compound  space group  theory  energy of formation [eV per atom]
monoclinic GeSi2As3  C2/m, #12  r2SCAN+rVV10  -0.1
Ba2AgO4  I4/mmm  r2SCAN  -1.8
orthorhombic CaGeN2  P2_12_12_1, #19  r2SCAN  -0.8
monoclinic Na2Sn2S3  Cm, #8  r2SCAN+rVV10  -0.9